Simulation summary

## WSe₂ (3 ML, layer sequence AbA BcB AbA), stacking order: bottom → top, anions: uppercase, doping: symmetric dual gate, carrier temperature: 300 K, geometry: fixed
rev-vdW-DF2 results
remark: not checked against measurements
fraction of carriers in layer 1 from the bottom at an electron density of 1×10¹³ cm⁻²: 0.31
fraction of carriers in layer 2 from the bottom at an electron density of 1×10¹³ cm⁻²: 0.39
fraction of carriers in layer 3 from the bottom at an electron density of 1×10¹³ cm⁻²: 0.31
fraction of carriers in layer 1 from the bottom at an electron density of 3×10¹³ cm⁻²: 0.33
fraction of carriers in layer 2 from the bottom at an electron density of 3×10¹³ cm⁻²: 0.35
fraction of carriers in layer 3 from the bottom at an electron density of 3×10¹³ cm⁻²: 0.33

## 3-layer stack of InSe in AbbA BccB AbbA stacking, stacking order: bottom → top, anions: uppercase, doping: symmetric dual gate, carrier temperature: 300 K, geometry: fixed
r2SCAN+rVV10 results
remark: not checked against measurements
fraction of carriers in layer 1 from the bottom at an electron density of 1×10¹³ cm⁻²: 0.30
fraction of carriers in layer 2 from the bottom at an electron density of 1×10¹³ cm⁻²: 0.40
fraction of carriers in layer 3 from the bottom at an electron density of 1×10¹³ cm⁻²: 0.30
fraction of carriers in layer 1 from the bottom at an electron density of 3×10¹³ cm⁻²: 0.32
fraction of carriers in layer 2 from the bottom at an electron density of 3×10¹³ cm⁻²: 0.35
fraction of carriers in layer 3 from the bottom at an electron density of 3×10¹³ cm⁻²: 0.32